When Ta_{i} in Al7BN8 (Cm) (ordered alloy) is calculated with r²SCAN with HSE06 band edges (remark: a lower state may be missing; a further charge may be stable), the highest stable charge state is 5 e. When a surface Ir atom (bonded to 9 Ir, and to W of the adsorbate; 0.1 Å above the adsorbate-free surface's top heavy atom) beside intact adsorbed W(NtBu)2(NMe2)2 on clean Ir(111) (surface concentration Γ = 0.63 nm⁻²) is calculated with r²SCAN ΔSCF on r²SCAN+rVV10 geometries (remark: its lab check passed, but had no case like this), the EB(Ir 4f7/2) (EF = 0, calibrated to one experimental line) is 60.37 eV, the Ir 4f7/2 binding energy shift relative to the substrate peak is -0.44 eV, the Ir 4f7/2 BE shift from the substrate line (initial-state part only) is -0.57 eV and the core-hole screening contribution to the Ir 4f7/2 BE shift relative to the substrate signal is 0.13 eV. When interstitial oxygen near the interface between SiO2 and Si(111) (distance to interface 2 = 5.6 Å, in a-SiO2, CN(Si) = 2 at q = 0, CN(Si) = 2 at q = -2) is calculated with HISS (remark: one site in one model; the defect moves or rebonds away from this site; its depth differs with its charge; the same calculation in HSE06 missed its lab check), the Hubbard U of the defect level, U_eff, with q = -1 as the middle charge state is -0.29 eV. We ran rev-vdW-DF2//r²SCAN+rVV10 on the etch step *GaF + *N + HF(g) + H2O(g) → *GaF-F + *N-H + H2O(g), where F is shared with Ga (HF splitting its H-F bond over GaF and N, with H2O as the proton's relay) on GaN(0001) with 75 % F coverage relative to top-layer Ga (initial N site coordination: 4 Ga at 1.95/1.97/1.98/1.99 Å, A_cell = 1.05 nm²) (remark: not checked against measurements; a barrierless path may exist; a higher saddle may lie on the way; a lower path may exist; other bonds change too; the barrier may be largely the molecule's release from another site; the polar slab has an unscreened field; the product isn't quite the equation's; the saddle covers only a later part of the step; the saddle covers only part of the step) and found that its barrier for the reverse step, starting from the adsorbed products is 1.24 eV.